First-principles data

formula & space group & experiment & theory & E_f [eV atom⁻¹] \\
\hline
hexagonal Ni9Sr2B & P6/mmm & - & r2SCAN & -0.07 \\
tetragonal Cu3Si & I4/mmm & Cu3Si (phase not stated): formation enthalpy = -13.6 kJ/mol & r2SCAN & -0.04 \\
BiSbSeS2 & Pnma & - & HSE06+D3 & -0.35 \\
cubic Ir3Pb3O11 & Pn-3 & - & r2SCAN & -0.99 \\
trigonal In2Hf4C3Sb2 & P-3m1 & - & r2SCAN+rVV10 & -0.73 \\
Ti9Au2Si2C6 & R-3m & - & r2SCAN & -0.87 \\
BaLu2O4 & Cmcm & - & HSE06 & -3.33 \\
Pd3Au7 & C2/m & - & r2SCAN & -0.08 \\